Calculated properties

Ru(0001) surface covered by disordered RuO2 with 3.8 OH/nm² (Ru native-oxide model), reaction O-H* + MoOCl4 → O-MoOCl3* + HCl, cell footprint 1.57 nm², gas pressure set to 10 Pa
functional: transition-state theory on rev-vdW-DF2//r2SCAN+rVV10
remark: not checked against measurements; its electronic state is in doubt; one patch of a glass that a learned potential made; other bonds change too; with estimated vibrations
Arrhenius activation energy of the gaseous product's desorption step, 250 °C: 0.38 eV
log10 of the desorption rate constant of the gaseous product in s⁻¹ at 250 °C: 11.5

reaction [Ga(C2H4NO2)(H2O)4]²⁺ + C2H4NO2⁻ ⇌ [Ga(C2H4NO2)2(H2O)2]⁺ + 2 H2O in aqueous solution, ligand, in any protonation state: glycinate
functional: ωB97M-V/SMD//B3LYP-D4 with 12 explicit outer waters
remark: this method missed its lab check; the method's mean absolute error on like measurements is 1.8 log units
log K for binding at 25 °C: 9.1
ΔG°_rxn(25 °C): -52.1 kJ/mol

individual Ru atom on the (100) surface of W
functional: transition-state theory on PBEsol with r2SCAN+rVV10's prefactor
remark: the same calculation in r2SCAN+rVV10 missed its lab check on barriers; the prefactor is assumed, and may be tenfold off
surface exchange rate per path for the adatom at 25 °C: 1.5e-16 s⁻¹
surface exchange rate per path for the adatom at 100 °C: 7.2e-11 s⁻¹
surface exchange rate per path for the adatom at 250 °C: 0.00021 s⁻¹
surface exchange rate per path for the adatom at 400 °C: 0.79 s⁻¹

amorphous HfO2 surface with an OH density of 6.7 nm⁻², reaction [C5H9O2]* + HfCp(NMe2)3 → NMe2* + [C5H9O2]Hf(C5H5)(NMe2)2* (HfCp(NMe2)3 = (cyclopentadienyl)tris(dimethylamido)hafnium) at a full inhibitor layer of pivalic acid (bound by tBuCOOH + OH* → C5H9O2* + H2O; 3.3 per nm²), cell footprint 1.19 nm², gas pressure set to 10 Pa
functional: transition-state theory on HSE06-D3(BJ)//r2SCAN+rVV10
remark: not checked against measurements; from a constrained structure, not a true saddle; one patch of a glass that a learned potential made; the final products' energy is unknown; with estimated vibrations
base-10 logarithm of the per-site net rate in s⁻¹ at 150 °C, assuming no competing reactions: -34.7
base-10 logarithm of the per-site net rate in s⁻¹ at 250 °C, assuming no competing reactions: -29.5
base-10 logarithm of the per-site net rate in s⁻¹ at 350 °C, assuming no competing reactions: -25.9